LiCa3SbO6 (R-3c) / r²SCAN / mean net atomic charge of Li from Bader analysis: 0.90 e / mean net atomic charge of Ca from Bader analysis: 1.59 e / mean net atomic charge of Sb from Bader analysis: 3.00 e / mean net atomic charge of O from Bader analysis: -1.45 e
monoclinic CoInSn4 intermetallic (#15) / r²SCAN / mean net atomic charge of Co from Bader analysis: -0.41 e / mean net atomic charge of In from Bader analysis: 0.17 e / mean net atomic charge of Sn from Bader analysis: 0.06 e
monoclinic Li2Th(AsO4)2 (#14) / r²SCAN / mean net atomic charge of Li from Bader analysis: 0.91 e / mean net atomic charge of Th from Bader analysis: 2.91 e / mean net atomic charge of As from Bader analysis: 2.83 e / mean net atomic charge of O from Bader analysis: -1.30 e
rhombohedral CsIn(CO3)2 (#148) / r²SCAN / mean net atomic charge of Cs from Bader analysis: 0.91 e / mean net atomic charge of In from Bader analysis: 2.11 e / mean net atomic charge of C from Bader analysis: 2.37 e / mean net atomic charge of O from Bader analysis: -1.30 e
orthorhombic zirconium palladium germanide (ZrPd3Ge2) (#26) / r²SCAN / mean net atomic charge of Zr from Bader analysis: 1.67 e / mean net atomic charge of Pd from Bader analysis: -0.50 e / mean net atomic charge of Ge from Bader analysis: -0.09 e
orthorhombic Sc4P3Se (#65) / r²SCAN / mean net atomic charge of Sc from Bader analysis: 1.70 e / mean net atomic charge of P from Bader analysis: -1.80 e / mean net atomic charge of Se from Bader analysis: -1.39 e
orthorhombic Pd6Cu5Zn intermetallic (#65) / r²SCAN / mean net atomic charge of Pd from Bader analysis: -0.29 e / mean net atomic charge of Cu from Bader analysis: 0.24 e / mean net atomic charge of Zn from Bader analysis: 0.53 e
tetragonal SrAg2BS4 (#121) / r²SCAN / mean net atomic charge of Ag from Bader analysis: 0.43 e / mean net atomic charge of Sr from Bader analysis: 1.56 e / mean net atomic charge of B from Bader analysis: 1.65 e / mean net atomic charge of S from Bader analysis: -1.02 e
monoclinic Sc2Pt2In3Al intermetallic (#8) / r²SCAN / mean net atomic charge of Sc from Bader analysis: 1.59 e / mean net atomic charge of Pt from Bader analysis: -2.33 e / mean net atomic charge of In from Bader analysis: -0.03 e / mean net atomic charge of Al from Bader analysis: 1.58 e
monoclinic rubidium protactinium neptunium selenide (Rb2Pa2NpSe6) (#12) / r2SCAN+rVV10 / mean net atomic charge of Rb from Bader analysis: 0.81 e / mean net atomic charge of Pa from Bader analysis: 2.00 e / mean net atomic charge of Np from Bader analysis: 1.80 e / mean net atomic charge of Se from Bader analysis: -1.24 e
triclinic C17H14BrMnN2O4S (#2) / r2SCAN+rVV10 / mean net atomic charge of Br from Bader analysis: -0.58 e
LaYPd4Ga2 (P-6m2) / r²SCAN / mean net atomic charge of La from Bader analysis: 1.54 e / mean net atomic charge of Y from Bader analysis: 1.77 e / mean net atomic charge of Pd from Bader analysis: -0.92 e / mean net atomic charge of Ga from Bader analysis: 0.19 e
RbNaMgP2O7 (Pna21) / r²SCAN / mean net atomic charge of Rb from Bader analysis: 0.90 e / mean net atomic charge of Na from Bader analysis: 0.90 e / mean net atomic charge of Mg from Bader analysis: 1.78 e / mean net atomic charge of P from Bader analysis: 3.86 e / mean net atomic charge of O from Bader analysis: -1.61 e
hexagonal FeIr5 intermetallic (#189) / r²SCAN / mean net atomic charge of Fe from Bader analysis: 0.86 e / mean net atomic charge of Ir from Bader analysis: -0.17 e
MgPdF4 (Cmmm) / r²SCAN / mean net atomic charge of Mg from Bader analysis: 1.80 e / mean net atomic charge of Pd from Bader analysis: 1.34 e / mean net atomic charge of F from Bader analysis: -0.79 e
Au (I4/mmm) / r²SCAN / mean net atomic charge of Au from Bader analysis: 0.00 e
orthorhombic copper scandium tin sulfide (CuScSnS3) (#63) / r²SCAN / mean net atomic charge of Cu from Bader analysis: 0.43 e / mean net atomic charge of Sc from Bader analysis: 1.84 e / mean net atomic charge of Sn from Bader analysis: 1.17 e / mean net atomic charge of S from Bader analysis: -1.15 e
orthorhombic calcium cobalt carbide (Ca2CoC4) (#72) / r²SCAN / mean net atomic charge of Ca from Bader analysis: 1.49 e / mean net atomic charge of Co from Bader analysis: 0.48 e / mean net atomic charge of C from Bader analysis: -0.87 e
hexagonal PuHSe (#187) / r²SCAN / mean net atomic charge of Pu from Bader analysis: 1.71 e / mean net atomic charge of H from Bader analysis: -0.57 e / mean net atomic charge of Se from Bader analysis: -1.14 e
tetragonal strontium lanthanum magnesium nitride (SrLa2MgN) (#123) / r2SCAN+rVV10 / mean net atomic charge of Sr from Bader analysis: 1.18 e / mean net atomic charge of La from Bader analysis: 0.98 e / mean net atomic charge of Mg from Bader analysis: -1.26 e / mean net atomic charge of N from Bader analysis: -1.88 e
tetragonal digallium pentatelluride (#87) / r2SCAN+rVV10 / mean net atomic charge of Ga from Bader analysis: 0.68 e / mean net atomic charge of Te from Bader analysis: -0.27 e
RbDy2Ag3Te5 (Cmcm) / r2SCAN+rVV10 / mean net atomic charge of Rb from Bader analysis: 0.80 e / mean net atomic charge of Ag from Bader analysis: 0.10 e / mean net atomic charge of Dy from Bader analysis: 1.78 e / mean net atomic charge of Te from Bader analysis: -0.93 e
Sr3B6O11(OH)2 (P-1) / r²SCAN / mean net atomic charge of Sr from Bader analysis: 1.68 e / mean net atomic charge of H from Bader analysis: 0.61 e / mean net atomic charge of B from Bader analysis: 2.43 e / mean net atomic charge of O from Bader analysis: -1.60 e
monoclinic mercury cadmium chloride (HgCdCl4) (#12) / r2SCAN+rVV10 / mean net atomic charge of Hg from Bader analysis: 0.95 e / mean net atomic charge of Cd from Bader analysis: 1.21 e / mean net atomic charge of Cl from Bader analysis: -0.54 e
orthorhombic lanthanum platinum germanide (La3PtGe2) (#62) / r²SCAN / mean net atomic charge of La from Bader analysis: 1.39 e / mean net atomic charge of Pt from Bader analysis: -1.47 e / mean net atomic charge of Ge from Bader analysis: -1.35 e
triclinic WNi5Ir4 intermetallic (#2) / r²SCAN / mean net atomic charge of W from Bader analysis: 1.16 e / mean net atomic charge of Ni from Bader analysis: 0.17 e / mean net atomic charge of Ir from Bader analysis: -0.50 e
Ca3Zn2In3 (Cmcm) / r²SCAN / mean net atomic charge of Ca from Bader analysis: 1.36 e / mean net atomic charge of Zn from Bader analysis: -0.65 e / mean net atomic charge of In from Bader analysis: -0.92 e
orthorhombic cesium copper cadmium sulfide (CsCuCdS2) (#67) / r2SCAN+rVV10 / mean net atomic charge of Cs from Bader analysis: 0.81 e / mean net atomic charge of Cu from Bader analysis: 0.34 e / mean net atomic charge of Cd from Bader analysis: 0.85 e / mean net atomic charge of S from Bader analysis: -1.00 e
rhombohedral barium beryllium zirconium chloride (Ba3BeZr6Cl18) (#167) / r2SCAN+rVV10 / mean net atomic charge of Ba from Bader analysis: 1.66 e / mean net atomic charge of Be from Bader analysis: -1.32 e / mean net atomic charge of Zr from Bader analysis: 1.64 e / mean net atomic charge of Cl from Bader analysis: -0.75 e
rhombohedral copper zinc silicide (Cu3ZnSi) (#166) / r²SCAN / mean net atomic charge of Cu from Bader analysis: -0.16 e / mean net atomic charge of Zn from Bader analysis: 0.27 e / mean net atomic charge of Si from Bader analysis: 0.21 e
NaBaB5O9 (P21/c) / r²SCAN / mean net atomic charge of Na from Bader analysis: 0.91 e / mean net atomic charge of Ba from Bader analysis: 1.67 e / mean net atomic charge of B from Bader analysis: 2.42 e / mean net atomic charge of O from Bader analysis: -1.63 e
tetragonal cerium rhodium phosphide (CeRh2P2) (#129) / r²SCAN / mean net atomic charge of Ce from Bader analysis: 1.59 e / mean net atomic charge of Rh from Bader analysis: -0.38 e / mean net atomic charge of P from Bader analysis: -0.42 e